Relaxed structures from a DFT study of the reaction NH2(g) + H* → NH3(g) (abstraction by a radical) at a surface C atom on H-covered diamond(001)-2×1

They can include metastable forms and reference structures, such as a clean host or a free molecule. Learned potentials proposed many of the starting structures, and made any amorphous part.

A slab (C112H34N, net moment 1 μB), relaxed in r2SCAN+rVV10 with the first 48 atoms held:
147
Lattice="10.0618 0 0 0 10.0618 0 0 0 22.5" pbc="T T F"
H 0 2.59 6
H 2.515 2.59 6
H 5.031 2.59 6
H 7.546 2.59 6
H 0 4.957 6
H 2.515 4.957 6
H 5.031 4.957 6
H 7.546 4.957 6
H 0 7.62 6
H 2.515 7.62 6
H 5.031 7.62 6
H 7.546 7.62 6
H 0 9.988 6
H 2.515 9.988 6
H 5.031 9.988 6
H 7.546 9.988 6
C 0 2.973 7.01
C 2.515 2.973 7.01
C 5.031 2.973 7.01
C 7.546 2.973 7.01
C 0 4.573 7.01
C 2.515 4.573 7.01
C 5.031 4.573 7.01
C 7.546 4.573 7.01
C 0 8.004 7.01
C 2.515 8.004 7.01
C 5.031 8.004 7.01
C 7.546 8.004 7.01
C 0 9.604 7.01
C 2.515 9.604 7.01
C 5.031 9.604 7.01
C 7.546 9.604 7.01
C 1.258 0 7.785
C 3.773 0 7.785
C 6.289 0 7.785
C 8.804 0 7.785
C 1.258 2.515 7.785
C 3.773 2.515 7.785
C 6.289 2.515 7.785
C 8.804 2.515 7.785
C 1.258 5.031 7.785
C 3.773 5.031 7.785
C 6.289 5.031 7.785
C 8.804 5.031 7.785
C 1.258 7.546 7.785
C 3.773 7.546 7.785
C 6.289 7.546 7.785
C 8.804 7.546 7.785
C 1.265 1.258 8.622
C 3.765 1.258 8.622
C 6.296 1.258 8.622
C 8.797 1.258 8.623
C 1.265 6.289 8.622
C 3.765 6.289 8.622
C 6.296 6.289 8.623
C 8.797 6.289 8.623
C 1.267 3.773 8.782
C 3.763 3.773 8.782
C 6.299 3.773 8.782
C 8.795 3.773 8.782
C 1.267 8.804 8.782
C 3.763 8.804 8.782
C 6.298 8.804 8.783
C 8.795 8.804 8.783
C 0 1.258 9.498
C 5.031 1.257 9.497
C 0 6.289 9.498
C 5.031 6.289 9.498
C 2.515 1.258 9.598
C 7.547 1.258 9.598
C 0 3.773 9.586
C 5.031 3.773 9.586
C 2.515 6.289 9.598
C 7.546 6.289 9.598
C 0 8.804 9.586
C 5.031 8.804 9.586
C 2.515 3.773 9.686
C 7.547 3.773 9.687
C 2.515 8.804 9.687
C 7.546 8.804 9.687
C 0 0.015 10.393
C 5.031 0.015 10.393
C 0 2.501 10.393
C 5.031 2.5 10.392
C 0 5.046 10.393
C 5.031 5.046 10.392
C 0 7.532 10.393
C 5.031 7.532 10.393
C 2.515 0.013 10.572
C 7.547 0.013 10.573
C 2.515 2.503 10.571
C 7.547 2.503 10.573
C 2.515 5.044 10.571
C 7.547 5.043 10.573
C 2.515 7.534 10.572
C 7.546 7.534 10.573
C 1.169 0.015 11.383
C 3.862 0.015 11.383
C 6.199 0.014 11.383
C 8.894 0.015 11.383
C 1.169 2.501 11.382
C 3.861 2.5 11.38
C 6.2 2.501 11.383
C 8.894 2.501 11.383
C 1.169 5.045 11.383
C 3.861 5.045 11.381
C 6.2 5.045 11.383
C 8.894 5.045 11.383
C 1.169 7.532 11.383
C 3.862 7.532 11.383
C 6.199 7.532 11.383
C 8.893 7.532 11.383
C 0.814 1.258 12.209
C 4.217 1.259 12.207
C 5.841 1.258 12.207
C 9.252 1.258 12.208
C 0.814 3.773 12.18
C 4.217 3.772 12.173
C 5.843 3.773 12.179
C 9.25 3.773 12.18
C 0.812 6.288 12.206
C 4.219 6.288 12.206
C 5.842 6.288 12.207
C 9.25 6.289 12.207
C 0.813 8.805 12.18
C 4.217 8.804 12.18
C 5.843 8.804 12.18
C 9.249 8.804 12.18
H 1.25 1.265 13.212
H 3.777 1.266 13.209
H 6.278 1.258 13.211
H 8.817 1.258 13.213
H 1.241 3.765 13.188
H 3.78 3.763 13.18
H 6.267 3.773 13.189
H 8.827 3.772 13.189
H 1.247 6.288 13.212
H 3.783 6.288 13.211
H 6.277 6.288 13.212
H 8.816 6.289 13.212
H 1.238 8.805 13.189
H 3.793 8.805 13.189
H 6.268 8.804 13.189
H 8.825 8.805 13.189
N 3.093 3.207 15.231
H 4.103 3.127 15.406
H 2.922 4.212 15.358
